DFT results

According to MS2, Mn2Cu3Ge (P63/mmc) (remark: not the ground state) has a calculated bandgap energy of 0.00 eV. At the HSE level, ScInN2 (P3m1) (-3.6% uniaxial strain along [0001], other dimensions held) shows a calculated bandgap energy of 1.89 eV. At the HSE06+D3 level, monoclinic ordered In₀.₅Ga₀.₅S₀.₂₅Se₀.₇₅ (Pm, monoclinic) (under biaxial strain of -3.6% in the (001) plane) shows a calculated bandgap energy of 2.27 eV. According to HSE06+D3(BJ), monoclinic Zr₄SnS₁₀ (C2/m, monoclinic) has a calculated bandgap energy of 1.54 eV. According to TM, trigonal Ti₂N₂S (P3̄m1, trigonal) has a calculated bandgap energy of 0.00 eV. At the GGA-PBEsol level, tetragonal Mg₄LaIn₃ (P4/mmm, tetragonal) shows a calculated bandgap energy of 0.00 eV. At the GGA-PBEsol level, tetragonal Ir₅Pt₃ (I4̄m2, tetragonal) shows a calculated bandgap energy of 0.00 eV. According to sX-LDA, a two-dimensional crystal of GeBiSbS₄ has a calculated bandgap energy of 0.24 eV.